Computed values

formula & space group & theory & result \\
\hline
FeOs2Be3 & P63/mmc & r2SCAN & interband imaginary permittivity ε″ at 3 eV 16; interband imaginary permittivity ε″ at 5 eV 11 \\
AlNb$_{2}$Sb$_{3}$ & No. 115 & r2SCAN & average atomic basin volume of niobium from Bader analysis 16.8 Å3; average atomic basin volume of aluminum from Bader analysis 11.0 Å3; average atomic basin volume of antimony from Bader analysis 26.1 Å3 \\